Calculated properties

With DD-PBE0 on HSE06 geometries, we obtain for Cl on O's site next to Y on Zr's site in monoclinic ZrO2 [P21/c] (charge +1, spin 1/2, on the O site with 3 Zr at a mean 2.09 Å, about C1 symmetry, nucleus: Zr with 7 O at 2.04 to 2.28 Å, 2.21 Å from the atom with the most spin) (remark: this charge is never the stable one; the isotropic part is numerically unsure by about 3 MHz; the isotropic part lacks core polarization) an isotropic hyperfine parameter a for zirconium-91 of 6.42 MHz.

With r²SCAN on HSE06 geometries, we obtain for substitutional Co on the Hf site in HfZrO4 [Pc] (polar orthorhombic phase, Hf and Zr in alternate (001) planes, charge +1, spin 1, about C1 symmetry, nucleus: Zr with 7 O at 2.08 to 2.29 Å, 3.63 Å from the atom with the most spin) (remark: hardly checked against measurements for such a metal; a lower, rearranged state exists; the ground state is unsure; the isotropic part is numerically unsure by about 3 MHz; the isotropic part lacks core polarization; in a test radical the isotropic part was over 25% off the all-electron value) an isotropic hyperfine parameter a for zirconium-91 of -2.81 MHz.